r2SCAN+rVV10//rev-vdW-DF2 gives CH₂CH* → C₂H₂* + H* over the clean Al-terminated D023-ZrAl₃(110) surface (remark: not checked against measurements) a reaction energy (each species adsorbed separately) of -0.27 eV. B3LYP-D4/C-PCM gives the transition state in the aqueous cleavage of the Mo-N bond of MoO2(OH)-NHMoO2OH (a cluster model of the oxidised surface of a nitride of Mo) by acid hydrolysis with H3O⁺ (3 further explicit waters, etchant at 1 mol/L, hydrolysis; at this point: Mo-N breaks) a Mo-N distance (bond to the leaving group) of 2.889 Å and a magnitude of the imaginary frequency of 70 cm-1. DD-r2SCAN predicts that N on Si's site next to Zn on Si's site in diamond cubic Si [Fd-3m] (net spin 1 μB at charge 0 and 0 μB at charge -1) has a transition level above valence band (0/-1) of 0.23 eV and a transition level below conduction band (0/-1) of 0.92 eV. harmonic transition-state theory on rev-vdW-DF2 gives the reaction Ni(tmeda)Cl2* + Al(N(CH3)2)2* → Ni(tmeda)Cl* + Al(N(CH3)2)2Cl* on Al-terminated NiAl(100) (tmeda: tetramethylethylenediamine) (remark: this method missed its lab check on barriers; the barrier may be far too high, as the path may not begin at the reactant's lowest pose) a log10 of the forward rate constant in s⁻¹ (200 °C, per site at unit coverages) of 0.1, a log10 of the forward rate constant in s⁻¹ (300 °C, per site at unit coverages) of 2.5, a log10 of the forward rate constant in s⁻¹ (400 °C, per site at unit coverages) of 4.2 and a log10 of the backward rate constant in s⁻¹ (300 °C, per site at unit coverages) of -1.3. r2SCAN on r2SCAN+rVV10 geometries gives one H2O molecule in vitreous Y₂Si₂O₇ (bottleneck of one cell, d(center–nearest atom) = 1.05 Å in the unperturbed host, guest–host d_min = 1.55 Å for H···O) (remark: not checked against measurements; a learned potential made the glass; bonds of the glass change; for the intact gas, which may also react with the glass; what the saddle joins is unconfirmed; the barrier is only a lower bound for its path; a lower path may be missing) a barrier to permeation (highest point of the easiest path through the glass, relative to the free gas) of 1.48 eV and a barrier to diffusion (highest point of the easiest path through the glass, relative to the lowest site) of 2.34 eV. r²SCAN gives O in an interstitial position adjacent to a Ti-for-Si substitution in 4H-carborundum (4H, q = -2, Si site (4 × C at 1.88–1.89 Å)) (remark: such values missed their lab check) an initial-state Si 2p binding-energy shift from the perfect crystal (one atom 3.9 Å from the defect's centre) of -0.59 eV and an initial-state C 1s binding-energy shift from the perfect crystal (one atom 4.1 Å from the defect's centre) of -0.91 eV. r2SCAN+rVV10 gives a single Ge adatom on clean α-Al₂O₃(0001) a distance to the nearest O atom (at the easiest hop's saddle) of 2.11 Å, a height above the clean surface's outermost atom (at the easiest hop's saddle) of 1.75 Å, a Bader charge (at the easiest hop's saddle) of 0.08 e and a magnitude of its Hirshfeld spin moment (at the easiest hop's saddle) of 0.00 μB. ωB97M(2) with measured sublimation enthalpies and rev-vdW-DF2's formation energy of the solid predicts that the reaction Mo((CH3)3CN)2(N(CH3)2)2(g) + 2 SiH4(g) → MoSi2(s) + 2 CH3C(CH2)CH3(g) + 2 CH3NCH2(g) + 6 H2(g) + N2(g) (remark: the same calculation in ωB97M-V missed its lab check) has a reaction enthalpy at 298 K of 0.81 eV. r2SCAN ΔSCF predicts that an O atom (neighbours Ga at 1.82 Å (which has 4 O), Ga at 1.94 Å (4 O), Zn at 2.02 Å (5 O); 3.71 Å from the defect) at interstitial H (charge -1; as H on metal; nearest metals Zn at 1.6 Å, Ga at 1.8 Å, Ga at 2.9 Å, Zn at 3.1 Å and Zn at 3.2 Å) in amorphous oxide of Ga and Zn in the atomic ratio 2:1 (remark: not checked against measurements; a learned potential made the glass; usually not the lowest form at this charge; without the cell's charged background, about 0.2 eV higher per unit of positive charge) has a core-level O 1s binding-energy shift (relative to its element's mean in the defect-free film) of -0.62 eV. r²SCAN gives a Zn atom (bonded to 4 O; 3.75 Å from the defect) at an O vacancy (charge 0; the missing O was bonded to 3 In and 1 Zn; nearest metals In at 1.7 Å, Zn at 1.9 Å, In at 2.5 Å, In at 2.6 Å and In at 3.2 Å) in a-InGaZnO (In:Ga:Zn = 2:1:3) (remark: such values missed their lab check; a learned potential made the glass; includes a lasting rearrangement of the glass) a quadrupole coupling C_Q of ⁶⁷Zn of -22.3 MHz and a field-gradient asymmetry η of 0.22. TASK on r2SCAN geometries gives crystalline InAlP₂ (P-4m2) with 6.8×10²⁰ cm⁻³ of Be impurities at 6.25% In-site occupancy (atomically ordered alloy, neutral dopants on a regular lattice, r2SCAN cell of the dopant-free crystal, SOC off) (remark: not checked against measurements) a Fermi level below the valence band edge of 0.204 eV and a Fermi level below the conduction band edge of 2.791 eV. HSE06 ΔSCF predicts that an Al atom (bonded to 4 O at 1.69 to 1.82 Å; 2.8 Å from the defect's centre; 4.0 Å into the amorphous Al2O3 from the interface) at an O vacancy with added N (charge +4; spin moment 1 μB; 1.5 Å into the amorphous Al2O3 from the interface) in a stack of a-Al₂O₃-coated a-InGaZnO₄ (remark: atoms' shifts narrowly missed their lab check; one small model of the interface; the mean of any spin-split line; includes a wider rearrangement of the stack; an unsure alignment; atoms move off their sites; the frozen core made Al's shifts 12% off in test molecules) has a core-level Al 2p binding-energy shift (relative to the mean line inside the amorphous Al2O3 without the defect) of 0.61 eV.